Formula & Space group & Functional & Result & measured \\
\hline
Ac2NI3 & P-1 & G0W0 with the Bethe-Salpeter equation (from r2SCAN) & theoretical G0W0+BSE optical gap 3.95 eV; lowest direct exciton energy (G0W0+BSE) 3.99 eV; theoretical electron–hole binding energy counted in the optical gap E_opt 0.43 eV & - \\
La4RuPt3 & Pmm2 & r²SCAN & theoretical energy gap 0.00 eV & - \\
diindium trioxide & P-4m2 & r2SCAN+U & density 6.56 g/cc; N(E_F) 0.087 per eV per atom & In2O3 (cubic, Ia-3): density 7.18 g/cm³ (298 K) \\
CsCl-type ruthenium monosilicide & - & r²SCAN & ε_d of occupied Ru states -3.75 eV & - \\